Computed values

| formula | space group | system | measured | method | remark | result |
|---|---|---|---|---|---|---|
| InGa$_5$P$_2$Sb$_4$ | P3m1 | biaxial ε$_∥$ = +1.5%, (0001) plane | - | DFT (r2SCAN) | - | E$_{strain}$ 4.546 meV atom⁻¹; avg. in-plane stress (+ = tension) 1.825 GPa |
| BaMg$_2$LaFe | P4/mmm | - | - | AM05 | - | density of states within about 0.2 eV of the Fermi energy 0.893 states/eV per atom |
| Mn$_3$Ga$_2$Si | Cmmm | - | - | OFR2 | - | density of states within about 0.2 eV of the Fermi energy 0.470 states/eV per atom; spin polarization P close to the Fermi level -28.11 %; maximum local spin moment 2.534 μB |
| Pt$_8$Al | I4/mmm | - | - | SevenNet-0 (machine-learned potential) | - | volume per atom 15.5 Å³ per atom |
| WTi5Al2 | P-4m2 | - | - | HSEsol | doubtful | volume per atom 16.1 Å³ per atom |
| Ga$_4$SbAs$_3$ | Pm | - | - | SCAN | doubtful: it includes the strain energy of another functional's geometry | energy difference ΔE with respect to the P63mc ordered configuration 4.947 meV atom⁻¹ |
| pyrochlore Ca$_2$Ta$_2$O$_7$ | - | biaxial ε$_∥$ = -2%, (001) plane | - | DFT (r2SCAN) | - | m$_e$* 0.68 mₑ |
| BClBrI | P21/m | +0.5% biaxial strain in the (010) plane | - | PBE0 | - | calculated band gap 5.24 eV |
| NaCaIrH$_6$ | I$\bar{4}$m2 | - | - | MACE-MPA-0 (machine-learned potential) | - | volume per atom 10.5 Å³ per atom |
| CdO | P3m1 | - | - | AK13 | - | median photon energy of the optical transitions 5.819 eV |
| Ag$_6$InSb | I4/mmm | - | - | DFT (r2SCAN) | - | density of states within about 0.2 eV of the Fermi energy 0.248 states/eV per atom |
| FePt2Cd | P4/mmm | - | - | N12 | - | local orbital moment on the most magnetic species 0.062 μB |
| NaAgTa$_2$N$_4$ | C2 | I$\bar{4}$-ordered | - | hybrid DFT (HSE06) | - | calculated band gap 2.88 eV |
| V4W5 | I4/mmm | - | - | PET-OMat-S (machine-learned potential) | - | heat of formation -0.07 eV atom⁻¹ |
| GaAl4N5 | I4/m | -1.5% uniaxial strain along [100] | - | PET-MAD-S 1.6 (machine-learned potential) | - | E$_{strain}$ 2.120 meV atom⁻¹; stress along the uniaxial loading direction (positive for tension) -5.460 GPa |
| WMn$_2$InB$_4$ | Pmmm | - | - | HISS | - | calculated band gap 0.00 eV |
| LaY$_4$ | I4/m | - | - | DFT (r2SCAN) | - | heat of formation 0.05 eV atom⁻¹ |
| Cu$_2$GeTe$_3$ | Immm | - | Cu2GeTe3 (phase not stated): formation enthalpy -92 kJ/mol, or -0.159 eV/atom (298 K, EMF) | SOGGA | - | heat of formation -0.01 eV atom⁻¹ |
| B2Al5As4Sb3 | R3m | - | - | PET-OMat-S (machine-learned potential) | - | volume per atom 23.3 Å³ per atom |
| TiSiO$_4$ | Pmmm | - | - | PET-OMat-S (machine-learned potential) | - | volume per atom 9.4 Å³ per atom |
| In$_3$P$_2$As | P$\bar{4}$m2 | P$\bar{4}$m2 site ordering, fraction of unlike pairs = 44% | - | PET-OMAD-S (machine-learned potential) | - | heat of formation -0.20 eV atom⁻¹ |
| Sn2NbPbO6 | P4mm | on the lattice of Sn2TiPbO6 | - | DFT (PBEsol) | - | density of states within about 0.2 eV of the Fermi energy 0.220 states/eV per atom |
| Cd2Zn6SeSTe6 | Cm, monoclinic | - | - | DFT (PBEsol) | - | volume per atom 27.5 Å³ per atom |
| SrAg$_2$SiTe$_4$ | I222 | - | - | DFT (r2SCAN) | - | volume per atom 31.1 Å³ per atom |
| NaNbWO$_6$ | P$\bar{4}$2$_1$m | biaxial ε$_∥$ = -1%, (001) plane | - | GLLB-SC | - | calculated min. direct gap 4.740 eV |
| Bi2Te3-type In$_2$Te$_3$ | R$\bar{3}$m | - | - | DFT (LDA) | doubtful: it includes the strain energy of another functional's geometry | energy relative to the F$\bar{4}$3m phase -38.21 meV atom⁻¹ |
| Na$_2$ZnSiSe$_4$ | I$\bar{4}$ | P = 2 GPa | - | DFT (r2SCAN) | - | volume per atom 23.9 Å³ per atom |
| InAl$_3$SbAs$_3$ | Pmm2 | - | - | BEEF-vdW | without LO-TO splitting | maximum zone-center phonon frequency (no LO-TO splitting) 352 cm-1 |
| Rb4Te3Se | Pm | - | - | hybrid DFT (HSE06) | - | shortest Rb nearest-neighbour distance 3.500 Å; maximum distance from Rb to its first-shell neighbors 4.257 Å |
| Ni$_7$Sn$_3$ | C2/m | - | - | MACE-MPA-0 (machine-learned potential) | - | heat of formation -0.15 eV atom⁻¹ |
| CrNb$_4$ | I4/m | keeping the TaNb$_4$ lattice | - | LAK | - | density of states within about 0.2 eV of the Fermi energy 1.328 states/eV per atom |
| TaW$_2$S$_4$Se$_2$ | Cm | - | - | DFT (LDA) | - | calculated band gap 0.00 eV |